Computed values

BaPd (space group Pm-3m)
functional: PBE
formation energy: -0.5 eV/atom

NiCuAl$_4$ (space group No. 123)
functional: r2SCAN
density: 4.15 g/cm³
energy above competing phases: 40 meV/atom
cohesive energy: 4.16 eV/atom
states at Fermi level: 0.35 per eV per atom